Q: What does HSE06 give for Mg2Sc2MoWO8 (#12) (remark: not the ground state)?
A: The calculated min. direct gap is 1.951 eV and the maximum site-projected spin moment is 1.709 μ_B.

Task: estimate the r2SCAN+D3(BJ) result for LuSbI6 (#5) (under biaxial strain of +1% in the (001) plane).
Answer: first-shell Lu bond distance (max.) 2.980 Å and lattice strain Δd/d_0 of the (001) planes -0.440 %

Q: What does PET-OMAD-S+D3(BJ) (machine-learned potential) give for LiYSe2 (lithium yttrium selenide) (#164)?
A: The V/N is 21.2 A^3/atom.

Q: What does r2SCAN+rVV10 give for K2FeGeTe4 (#121) (-1% axial strain in the [001] direction)?
A: The V/N is 31.5 A^3/atom.